First-principles data

formula; case; method; remark; result
bare siloxane-terminated α-quartz SiO2(0001); reaction MeOH → OMe* + H* (dissociative adsorption), 1.44 nm² cell; r2SCAN+rVV10; "the saddle covers only part of the step; the saddle may be that of another motion"; transition-state shift in the cell's outward dipole with respect to the surface before the reaction step 0.27 e Å
Si(100)-(2×1):Cl with one Cl per dimer atom; etch step (*Si)2(*SiCl)SiCl + NH3(g) → (*Si)2(*SiCl)Si(NH2) + HCl(g) (NH3 replacing Cl), 1.18 nm² cell; r2SCAN+rVV10; -; Δμ_⊥ per cell (outward positive, post-step minus pre-step surface, any gas product gone) 0.19 e Å